DFT results

crystal; space group; case; experiment; functional; result
Sr2CaO3; P-3m1; V(Ca)×, -2.4% equibiaxial strain in (0001) ∥ cubic {111}, supercell size: 24 atoms; -; r2SCAN0; "calculated maximum gap around the Fermi energy 4.366 eV; calculated E_gap (HOMO-LUMO) 0.000 eV; net spin magnetic moment per cell 2 μB; maximum local spin moment 0.273 μB"
W2SSe3; P3m1; -; -; LDA; "calculated maximum gap around the Fermi energy 0.773 eV; calculated E_gap (HOMO-LUMO) 0.773 eV"
Mo2SSe2Te; P3m1; -; -; r²SCAN; "calculated maximum gap around the Fermi energy 0.479 eV; calculated E_gap (HOMO-LUMO) 0.479 eV"
chalcopyrite ZnGeP2; I-42d; V(Zn)×, supercell size: 40 atoms; undoped ZnGeP2 (chalcopyrite, I-42d): band gap = 2.2 eV (298 K); PBE; "calculated maximum gap around the Fermi energy 1.029 eV; calculated E_gap (HOMO-LUMO) 0.000 eV"